Simulation summary

| Crystal | Space group | System | Theory | Remark | Highest-frequency Γ mode without LO–TO splitting [1/cm] |
|---|---|---|---|---|---|
| trigonal BaPtSeO6 | No. 149 | in the unit cell of BaPtTeO6 | r²SCAN | without LO-TO splitting | 671 |
| VFeF6 | R-3 | - | GGA-PBEsol | without LO-TO splitting | 562 |
| trigonal Ca3Zn5O8 | No. 156 | - | PET-MAD-S 1.6 (machine-learned potential) | without LO-TO splitting | 612 |
| Pb2CdSnSe4 | R3m | - | PET-OMat-S (machine-learned potential) | without LO-TO splitting | 152 |
| trigonal V2W | No. 164 | - | PET-MAD-S 1.6 (machine-learned potential) | without LO-TO splitting | 246 |
| Ga2Al3Bi5 | I-4m2 | - | PET-OMat-S+D3(BJ) (machine-learned potential) | without LO-TO splitting | 305 |
| cubic ZnGe2 | No. 225 | - | PET-OMat-S (machine-learned potential) | without LO-TO splitting | 153 |
| tetragonal ordered In0.8Al0.2As | No. 82 | - | MACE-MPA-0 (machine-learned potential) | without LO-TO splitting | 326 |
| tetragonal ordered Sn0.375Ge0.625 | No. 115 | +0.75% (110) biaxial strain | r²SCAN | without LO-TO splitting | 256 |
| trigonal ordered Cd0.75Zn0.25Te | No. 156 | - | HISS | without LO-TO splitting | 185 |
| orthorhombic CsRb2KH4 | No. 65 | - | HSE | without LO-TO splitting | 738 |
| rhombohedral RbLi2SbBr6 | No. 148 | +1.6% biaxial strain parallel to (0001), zero out-of-plane strain | vdW-DF-cx | without LO-TO splitting | 292 |
| tetragonal CaTiNbIr2 | No. 119 | - | GGA-PBEsol | without LO-TO splitting | 281 |
| tetragonal lithium tetraiodoaluminate (LiAlI4) | No. 82 | -1% (100) biaxial strain | HSE | without LO-TO splitting | 341 |
| Ca2GeTe2F2 | P-4m2 | - | r²SCAN | without LO-TO splitting | 292 |
| HfTi3Ge2 | I4mm | - | GGA-PBEsol | without LO-TO splitting | 325 |
| orthorhombic LuGeNO2 | No. 74 | - | GGA-PBEsol | without LO-TO splitting | 754 |
| orthorhombic Hf2Sn | No. 65 | +2% biaxial strain parallel to (100), zero out-of-plane strain | HSE | without LO-TO splitting | 165 |
| monoclinic CsKSn2O3 | No. 5 | - | r²SCAN | without LO-TO splitting | 668 |
| RbSc2Cl7 | Cmmm | - | r2SCAN+D3(BJ)-ATM | without LO-TO splitting | 307 |
| LiPd2Sn | Fm-3m | - | BEEF-vdW | doubtful: the pseudopotential, basis or grid may have caused an error; without LO-TO splitting | 390 |
| BaSrAuAs | F-43m | - | DFT-LDA | without LO-TO splitting | 124 |
| tetragonal FeNi3Al4 | No. 123 | - | r²SCAN | without LO-TO splitting | 385 |
| orthorhombic Zr2AuAg | No. 65 | in the unit cell of Zr2AuZn | HSE | without LO-TO splitting | 232 |